Computed values

[DD-PBE0 on HSE06 geometries] ordered Hf₀.₅Zr₀.₅O₂ (Pc), Al_Hf–W_Hf center, polar orthorhombic phase, Hf and Zr in alternate (001) planes, charge -1, spin 1, about C1 symmetry, nucleus: Zr with 7 O at 2.09 to 2.29 Å, 3.38 Å from the atom with the most spin: local spin population from Voronoi analysis = 0.008 electrons